According to r2SCAN, Tl3Bi(AsO4)2 [P-3m1] has an effective mass of electrons of 0.54 mₑ.
At the r2SCAN level, Sr$_2$MgGe$_2$O$_7$ melilite shows an effective mass of electrons of 0.43 mₑ.
According to r2SCAN+rVV10, C$_{13}$H$_{14}$O$_7$ [#15] has an effective mass of electrons of 5.40 mₑ.
At the r2SCAN level, Na$_2$Sc$_2$TcO$_6$ [#12] shows an effective mass of electrons of 4.60 mₑ.